{"formula": "Na2PdSe2", "sg": "Cmc21", "xc": "r2SCAN", "computed largest gap near EF [eV]": 0.914, "computed HOMO-LUMO gap [eV]": 0.914}
{"formula": "NaZn7O8", "sg": "P-4m2", "case": "pair in the far arrangement", "xc": "SCAN+rVV10", "computed largest gap near EF [eV]": 1.523, "computed HOMO-LUMO gap [eV]": 0.000}